Calculated properties

monoclinic Co₃(PO₄)₂·H₂O (P2₁/c, #14) was studied in r²SCAN+U, where its mean atoms-in-molecules (AIM) charge on Co equals 1.46 e, its mean atoms-in-molecules (AIM) charge on H equals 0.64 e, its mean atoms-in-molecules (AIM) charge on P equals 3.87 e and its mean atoms-in-molecules (AIM) charge on O equals -1.49 e.
Within r²SCAN+rVV10, rhombohedral In₄CdAs₄Se (R3m, #160) is found to have a mean atoms-in-molecules (AIM) charge on Cd of 0.72 e, a mean atoms-in-molecules (AIM) charge on In of 0.86 e, a mean atoms-in-molecules (AIM) charge on As of -0.83 e and a mean atoms-in-molecules (AIM) charge on Se of -0.83 e.
monoclinic MgSc₃N (C2/m, #12) was studied in r2SCAN meta-GGA, where its enthalpy of formation equals -0.84 eV atom⁻¹.
rhombohedral Sc₆PtO₁₂ (R3̄, #148) was studied in r2SCAN meta-GGA, where its B/G equals 3.57, its longitudinal sound velocity v_L equals 6.80 km s⁻¹, its speed of sound (transverse waves) equals 3.07 km s⁻¹, its average elastic wave velocity v_m equals 3.46 km s⁻¹, its θ_Debye equals 459 K and its κ_min equals 1.4 W m⁻¹ K⁻¹.
CrRh2O6 (P-31m) was studied in r2SCAN meta-GGA, where its density of electronic states at ε_F equals 0.35 per eV per atom.
Within r2SCAN meta-GGA, orthorhombic In₃Ir₂Ba (Cmcm, #63) is found to have a shortest Ir–In distance of 2.67 Å and a shortest Ba–In distance of 3.44 Å.
Within r2SCAN meta-GGA, tetragonal ZnRh₃Fe₂ (P4/mmm, #123) is found to have a reflectivity at 450 nm of 60 %, a reflectivity at 550 nm of 61 %, a reflectivity at 633 nm of 59 % and a reflectivity at 650 nm of 59 %.
NbMnIr2 (P4/mmm) was studied in r2SCAN meta-GGA, where its mean imaginary part of the interband dielectric function from 800 to 2500 nm equals 47.
tetragonal SnGaIn₂ (P4/mmm, #123) was studied in r2SCAN meta-GGA, where its unscreened Drude plasma frequency ħω_p equals 9.77 eV, its minimum Drude plasma frequency over polarization directions equals 9.55 eV, its position of the lowest plasmon resonance equals 12.08 eV, its plasmonic quality factor −ε_1/ε_2 at 633 nm equals 1.9, its fraction of incident sunlight absorbed by an opaque specimen equals 12 % and its daylight transmission at 10 nm thickness equals 11 %.
Within r²SCAN+rVV10, triclinic C₅H₆ClNO₅ (P1̄, #2) is found to have a principal EFG component V_zz at the N site of 1.58 ×10²¹ V/m², an asymmetry parameter of the electric field gradient at N of 0.69, a modulus of the nitrogen nuclear quadrupole coupling e²Qq/h of 0.780 MHz, a highest N NQR frequency of 0.720 MHz, a principal EFG component V_zz at the Cl site of 0.76 ×10²¹ V/m² and an asymmetry parameter of the electric field gradient at Cl of 0.49.
Within r2SCAN meta-GGA, hexagonal SnTi₄C₂As (P6̄m2, #187) is found to have a calculated E_g (with SOC) of 0.00 eV.
Within r2SCAN meta-GGA, orthorhombic Zn₃NiSr₄ (Pmm2, #25) is found to have a shortest Ni–Zn distance of 2.44 Å, a shortest Zn–Zn distance of 2.60 Å, a shortest Sr–Ni distance of 3.06 Å and a shortest Sr–Zn distance of 3.16 Å.